First-principles data

Calculations on the band of the wag of NH2 bonded to Mo (one mode per cell) at the reacting site after the step O-MoOCl3* + NH3 → O-MoOCl2(NH2)* + HCl (earlier: MoOCl4 binds at O-H and loses Cl as HCl) on α-cristobalite SiO2(101) with 4.9 single silanols per nm² (1.6 nm² cell) with PBEsol (remark: such values missed their lab check in r2SCAN+rVV10; the product may have lower forms) yield a wave number (harmonic) of 845 1/cm.